formula  space group  system  method  volume [Å³/atom]
Al3 Ga3 N1 P5  Cm  +2% strain applied along the [010] axis  MACE-MPA-0+D3(BJ) (machine-learned potential)  19
Cd2 S1 Se1  P3m1  +3% (11-20) biaxial strain  MACE-MPA-0 (machine-learned potential)  29